{"formula": "β-Si3N4(0001) with 6.0 NH2 and 6.0 NH per nm²", "case": "N atom (in C9H24HfN3; bonded to 2 C and Hf; accepting an H bond from N; one of 3 alike) of the adsorbed product of the step N-H* + Hf(NEtMe)4 → N-Hf(NEtMe)3* + HNEtMe, coverage 0.67 per nm²", "xc": "PBEsol ΔSCF on r2SCAN+rVV10 geometries", "remark": "its lab check passed, but had no case like this; the product may have lower forms", "N 1s core-level binding energy (CLBE, from the surface's pre-adsorption vacuum level, aligned to one measured peak) [eV]": 401.46, "ΔE_B(N 1s) relative to the substrate line [eV]": 0.91}
{"formula": "Ru(0001), with a quarter layer of O in hcp hollows (2×2)", "case": "N atom (in C6H18N3Si; bonded to 2 C and Si; one of 3 alike) of reacted SiH(NMe2)3 (split into C6H18N3Si (on O) and H (on Ru)), coverage 0.99 per nm²", "xc": "RPBE ΔSCF on r2SCAN+rVV10 geometries", "remark": "its lab check passed, but had no case like this; other products may be lower; the hole is probably overscreened in this small cell", "N 1s binding energy (referenced to the Fermi level, calibrated to one measured line) [eV]": 398.93}
{"formula": "(101)-oriented α-cristobalite SiO2 with a single-silanol surface concentration of 4.9 × 10¹⁴ cm⁻²", "case": "N atom (in C6H20HfN3O3Zr; bonded to 2 C and Hf; accepting an H bond from O; one of 3 alike) of the adsorbed product of the step Zr-O-H* + Hf(NMe2)4 → Zr-O-Hf(NMe2)3* + HNMe2 (earlier: ZrCl4 binds at O-H and loses Cl as HCl, then H2O replaces the grafted group's Cl with OH, releasing HCl (three times)), coverage 0.61 × 10¹⁴ cm⁻²", "xc": "r2SCAN ΔSCF on r2SCAN+rVV10 geometries", "remark": "its lab check passed, but had no case like this; the product may have lower forms", "N 1s core-level binding energy (CLBE, from the surface's pre-adsorption vacuum level, aligned to one measured peak) [eV]": 403.00}
{"formula": "Si(100)-(2×1), with one Cl on each dimer atom", "case": "N atom (bonded to 2 H and C, and to Si of the surface; donating an H bond to Cl) of intact adsorbed BuNH2, coverage 0.85 per nm²", "xc": "r2SCAN ΔSCF on r2SCAN+rVV10 geometries", "N 1s core-level binding energy (CLBE, from the surface's pre-adsorption vacuum level, aligned to one measured peak) [eV]": 406.21}
{"formula": "amorphous InGaZnO4 with 6.9 OH groups/nm²", "case": "N atom (in C6H17N2OZr; bonded to 2 C and Zr, and to Ga of the surface) of the adsorbed product of the step O-Zr(NEtMe)3* + H2O → O-Zr(NEtMe)2(OH)* + HNEtMe (earlier: Zr(NEtMe)4 binds at O-H and loses NEtMe as HNEtMe), coverage 0.86 × 10¹⁴ cm⁻²", "xc": "PBEsol ΔSCF on r2SCAN+rVV10 geometries", "remark": "its lab check passed, but had no case like this; one small patch, and a learned potential made the glass; the surface is metastable, as it has a lower form; the product may have lower forms", "N 1s core-level binding energy (CLBE, from the surface's pre-adsorption vacuum level, aligned to one measured peak) [eV]": 403.59}
{"formula": "RuAl(110) (clean surface)", "case": "N atom (in C6H18N3Sn; bonded to 2 C and Sn; one of 2 alike) of reacted Sn(NMe2)4 (split into C6H18N3Sn (on Al and Ru) and C2H6N (on Al and Ru)), coverage 1.00 × 10¹⁴ cm⁻²", "xc": "RPBE ΔSCF on r2SCAN+rVV10 geometries", "remark": "its lab check passed, but had no case like this; other products may be lower", "N 1s binding energy (referenced to the Fermi level, calibrated to one measured line) [eV]": 397.64}
{"formula": "hydroxylated monoclinic HfO2(-111), with 2.3 terminal OH and 2.3 bridging OH per nm²", "case": "N atom (in C6H17HfN2O; bonded to 2 C and Hf, and to Hf of the surface) of the adsorbed product of the step O-Hf(NEtMe)3* + H2O → O-Hf(NEtMe)2(OH)* + HNEtMe (earlier: Hf(NEtMe)4 binds at O-H and loses NEtMe as HNEtMe), coverage 0.76 per nm²", "xc": "r2SCAN ΔSCF on r2SCAN+rVV10 geometries", "remark": "its lab check passed, but had no case like this; the product may have lower forms", "N 1s core-level binding energy (CLBE, from the surface's pre-adsorption vacuum level, aligned to one measured peak) [eV]": 403.03}
{"formula": "TiN(100) (clean surface)", "case": "N atom (bonded to 2 C and Si) of intact adsorbed SiH(NMe2)3, coverage 0.86 × 10¹⁴ cm⁻²", "xc": "PBEsol ΔSCF on r2SCAN+rVV10 geometries", "remark": "its lab check passed, but had no case like this; the hole is probably overscreened in this small cell", "N 1s binding energy (referenced to the Fermi level, calibrated to one measured line) [eV]": 399.43, "ΔE_B(N 1s) relative to the substrate line [eV]": 1.99}